First-principles data

compound  symmetry  method  result
Pd13Cu2  P-1  r2SCAN  volume dependence of the magnetic moment, ∂ln m/∂ln V 0.91; modulus of hydrostatic compression 180 GPa
C8H12HgN2S2  C2/c  r²SCAN+rVV10  electron DOS effective mass 1.4 m_0; effective density of states in the conduction band at 300 K 4.2e+19 cm^-3; energy separation to the next conduction band 0.87 eV; hole effective mass 1.3 m_0; hole density-of-states effective mass 4.1 m_0; hole effective density of states (Nv) at 300 K 2.1e+20 cm^-3
LiMnPaS4  Imma  HSE06  theoretical E_gap 2.0 eV
Ag5Au3S4  P1  HSE06  theoretical Eg (direct) 1.91 eV; theoretical band gap with SOC 1.83 eV; theoretical smallest direct gap including spin–orbit coupling (SOC) 1.86 eV
Hg-1223 (Ba2Ca2Cu3HgO8)  -  r2SCAN  electron DOS effective mass 1.1 m_0; effective density of states in the conduction band at 300 K 2.9e+19 cm^-3; energy difference from the first conduction band to the next with the same spin 0.02 eV; hole effective mass 0.47 m_0; hole density-of-states effective mass 1.5 m_0; hole effective density of states (Nv) at 300 K 4.6e+19 cm^-3
CaAuIn3  I4mm  r2SCAN  interband ε2 at 3 eV 15; interband ε2 at 5 eV 3.1
CaO  P6_3/mmc  r2SCAN  energy separation between the two highest valence bands 0.00 eV
Y2SiAt2  R-3m  r²SCAN+rVV10  effective mass of conduction electrons within the a–b plane 0.25 m_0; c-axis electron effective mass 5.9 m_0
YAu2Al2  P4/nmm  r2SCAN  DOS at the Fermi level 0.40 per eV per atom
Ba3Er2Cu2PtO10  C2/m  r²SCAN+U  Ba 5p PDOS per atom integrated over occupied states 5.9; occupied Ba 5p band centre relative to the VBM -11.22 eV; Er 5d PDOS per atom integrated over occupied states 1.3; occupied Er 5d band centre relative to the VBM -2.87 eV; Cu 3d PDOS per atom integrated over occupied states 9.3; occupied Cu 3d band centre relative to the VBM -3.84 eV
Li3NbO4  P2/c  r2SCAN  hole mass 3° off the bc-plane normal 1.4 m_0; valence-band hole effective mass at an angle of 3° to c 3.5 m_0; m*h,b 14 m_0
CaAu4Al2  I4/mmm  r2SCAN  shear elastic modulus 29.8 GPa; tensile modulus 82.2 GPa; Poisson's ratio 0.38; density 11.5 g/cc; modulus of hydrostatic compression 115 GPa; universal anisotropic index 1.4